Computed values

DFT-r2SCAN run on zircon-type tantalum borate finished: spin-orbit-corrected cohesive energy E_coh = 7.10 eV per atom
DFT-r2SCAN run on monoclinic MgHfZr2N4 (P2/m, No. 10) finished: real relative permittivity (n² − k²) at 633 nm = -3.9, Im(ε) at 633 nm = 4.4
r2SCAN+rVV10 run on Cs3Li2CeCl9 (P-3m1) finished: hole eff. mass (ab plane) = 1.9 m_0
DFT-r2SCAN run on orthorhombic LaPd2Zn10 (Fmmm, No. 69) finished: ρ × λ (worst axis) = 13.4 ×10⁻¹⁶ Ω m²
DFT-r2SCAN run on orthorhombic Ba3Au4 (Immm, No. 71) finished: ρ × λ (worst axis) = 26.1 ×10⁻¹⁶ Ω m²
DFT-r2SCAN run on tetragonal Hf2CoZn (P4/mmm, No. 123) finished: EFG Vzz (Hf) = 2.38 ×10²¹ V/m², ηQ(Hf) = 0.00, abs(CQ) for Hf = 194 MHz, position of the highest-frequency peak in the hafnium NQR spectrum = 41.6 MHz, EFG Vzz (Co) = -0.70 ×10²¹ V/m², ηQ(Co) = 0.00
DFT-HSE06 run on Ba3Bi2Te2S4 (R-3m) finished: theoretical minimum direct band gap = 1.18 eV, theoretical electronic band gap Eg with SOC included = 0.31 eV, theoretical minimum direct band gap with spin-orbit coupling = 0.31 eV
DFT-r2SCAN run on orthorhombic Y6MgAg5 (Immm, No. 71) finished: cell volume per atom = 24.3 Å^3/atom
r2SCAN+rVV10 run on triclinic C16H12Cl2N4Zn (P-1, No. 2) finished: hole mass mh at 7 degrees from [011] = 3.2 m_0, hole mass mh at 12 degrees from [11−1] = 19 m_0
r2SCAN+U run on orthorhombic FrZnNiF6 (Imma, No. 74) finished: cell volume per atom = 15.1 Å^3/atom
DFT-r2SCAN run on TiRhSn (Cm) finished: per-atom electron population of the occupied Sn(5p) states = 3.0, centre of gravity of the occupied Sn 5p states with respect to the top of the valence band = -3.10 eV
DFT-r2SCAN run on tetragonal Sr3GeO5 (P4/ncc, No. 130) finished: stiffness coefficient c11 = 101 GPa, stiffness coefficient c12 = -6.4 GPa, stiffness coefficient c13 = 51.5 GPa, stiffness coefficient c33 = 146 GPa, stiffness coefficient c44 = 56.7 GPa, stiffness coefficient c66 = 32.2 GPa
DFT-r2SCAN run on orthorhombic Mg14CoZn (Amm2, No. 38) finished: bulk modulus K = 42 GPa
DFT-r2SCAN run on tetragonal Sc2Mn2Ge2C (I4/mmm, No. 139) finished: net magnetic moment μ = 0.00 Bohr magnetons per atom
DFT-r2SCAN run on monoclinic Rb3PrPm2O6 (C2/m, No. 12) finished: valence-band separation Ev1 − Ev2 = 0.00 eV
DFT-r2SCAN run on monoclinic TiNi6Al3 (P21/m, No. 11) finished: EFG Vzz (Ti) = 1.21 ×10²¹ V/m², ηQ(Ti) = 0.11, abs(CQ) for Ti = 7.24 MHz, position of the highest-frequency peak in the titanium NQR spectrum = 1.55 MHz
DFT-r2SCAN run on orthorhombic Ti6InSn (Amm2, No. 38) finished: largest local spin moment inside an integration sphere = 1.02 Bohr magnetons
r2SCAN+rVV10 run on orthorhombic BaCu2Sb4 (Fddd, No. 70) finished: abs(CQ) for Cu = 11.9 MHz, position of the highest-frequency peak in the copper NQR spectrum = 5.96 MHz, EFG Vzz (Sb) = -32.0 ×10²¹ V/m², ηQ(Sb) = 0.80, abs(CQ) for Sb = 420 MHz, position of the highest-frequency peak in the antimony NQR spectrum = 115 MHz
DFT-r2SCAN run on hexagonal Sc6WBi2 (P-62m, No. 189) finished: reflectance (λ = 450 nm) = 47 %, reflectance (λ = 550 nm) = 43 %, reflectance (λ = 633 nm) = 56 %, reflectance (λ = 650 nm) = 57 %
DFT-r2SCAN run on La4Al6O15 (C2/c) finished: bandgap pressure coefficient αP = 60.5 meV/GPa, theoretical hydrostatic deformation potential of the gap (dE_g/dlnV) = -5.03 eV, theoretical rate of change of the minimum vertical gap with the natural logarithm of volume = -4.24 eV, bulk modulus = 83.2 GPa
r2SCAN+rVV10 shifted to the HSE06 gap run on orthorhombic Cs3AuH4 (Imm2, No. 44) finished: theoretical offset of the absorption onset above the band gap = 0.23 eV, lowest photon energy with direct absorption coefficient α_dir ≥ 10 μm⁻¹ = 2.95 eV, α_direct at λ = 589 nm = 0.00 per μm, ideal PCE at 0.5 μm absorber thickness (direct transitions only) = 7.1 %
DFT-r2SCAN run on La2Ag5Al5 (Pmmm) finished: DOS at EF = 0.32 per eV per atom
DFT-r2SCAN run on tetragonal HfFeCo2B (P4/mmm, No. 123) finished: σ_abs/V for a small spherical nanoparticle in water at λ = 400–700 nm = 9.6 μm²/μm³, σ_abs/V for a small spherical nanoparticle in water at λ = 700–1350 nm = 3.6 μm²/μm³
DFT-r2SCAN run on monoclinic BaAl3Ge2 (C2/m, No. 12) finished: imaginary part of the dielectric constant due to interband transitions at 3 eV = 25, imaginary part of the dielectric constant due to interband transitions at 5 eV = 6.7